Calculated properties

Mg$_{5}$PdAl [P4/mmm, #123], with the lattice vectors of Mg$_{5}$PdIn by r²SCAN -> density of states N(E) averaged over approximately E$_{F}$ ± 0.2 eV 0.325 states/eV per atom
SrMgHfPt$_{2}$ [I$\bar{4}$m2, #119] by HSE -> density of states N(E) averaged over approximately E$_{F}$ ± 0.2 eV 0.513 states/eV per atom, Hill shear modulus 29.73 GPa, Young's modulus E in the Hill approximation 80.08 GPa, elastic stiffness constant C$_{11}$ 122.5 GPa, elastic stiffness constant C$_{12}$ 64.90 GPa, elastic stiffness constant C$_{13}$ 67.96 GPa
MgYScPt$_{2}$ [I$\bar{4}$m2, #119], +1.5% biaxial strain in (001), no Poisson relaxation by TM -> density of states N(E) averaged over approximately E$_{F}$ ± 0.2 eV 0.727 states/eV per atom, strain energy 5.543 meV atom⁻¹, average in-plane stress (tensile positive) 2.927 GPa
ZrWGe [P$\bar{6}$2m, #189], with the lattice vectors of TiWGe by rev-vdW-DF2 -> density of states N(E) averaged over approximately E$_{F}$ ± 0.2 eV 0.862 states/eV per atom
CsCo2P2 [I4/mmm], +1.6% uniaxial strain along [001], other dimensions held by HSE -> density of states N(E) averaged over approximately E$_{F}$ ± 0.2 eV 0.191 states/eV per atom, strain energy 1.305 meV atom⁻¹, σ (uniaxial, tension positive) 1.334 GPa
Ga$_{2}$NAs [R3m, #160], at a pressure of 12 GPa by r²SCAN -> density of states N(E) averaged over approximately E$_{F}$ ± 0.2 eV 0.101 states/eV per atom, c-axis Drude plasma frequency 1.702 eV, direction-averaged ρλ 51.40 10⁻¹⁶ Ω m², ρλ figure of merit for basal-plane transport 41.75 10⁻¹⁶ Ω m², ρλ product along [001] 95.59 10⁻¹⁶ Ω m²
ZrAg$_{2}$ [I4/mmm, #139] by r²SCAN -> density of states N(E) averaged over approximately E$_{F}$ ± 0.2 eV 0.534 states/eV per atom, mean Fermi speed 2.608 10⁵ m/s, orientationally averaged unscreened plasma frequency 2.300 eV, free-carrier plasma energy in the ab plane 2.551 eV, c-axis Drude plasma frequency 1.687 eV, direction-averaged ρλ 29.91 10⁻¹⁶ Ω m²
Si$_{4}$GeSn$_{3}$ [Pmm2, #25], -0.8% (010) biaxial strain by GGA-PBEsol -> density of states N(E) averaged over approximately E$_{F}$ ± 0.2 eV 0.046 states/eV per atom, strain energy 1.420 meV atom⁻¹, average in-plane stress (tensile positive) -1.119 GPa
TaPt$_{2}$Ag [I4/mmm, #139], with the lattice vectors of HfPt$_{2}$Ag by HSE -> density of states N(E) averaged over approximately E$_{F}$ ± 0.2 eV 0.366 states/eV per atom, mean Fermi speed 2.378 10⁵ m/s
TaMoPt$_{6}$ [P$\bar{6}$m2, #187] by HSE -> density of states N(E) averaged over approximately E$_{F}$ ± 0.2 eV 0.397 states/eV per atom
Zr$_{5}$Co [P4/mmm, #123] by optB88-vdW -> density of states N(E) averaged over approximately E$_{F}$ ± 0.2 eV 1.144 states/eV per atom
Ta$_{2}$TiMoP$_{4}$ [P3m1, #156] by GGA-PBEsol -> density of states N(E) averaged over approximately E$_{F}$ ± 0.2 eV 0.340 states/eV per atom, Hill shear modulus 124.4 GPa, Young's modulus E in the Hill approximation 308.8 GPa, elastic stiffness constant C$_{11}$ 290.7 GPa, elastic stiffness constant C$_{12}$ 108.2 GPa, elastic stiffness constant C$_{13}$ 157.7 GPa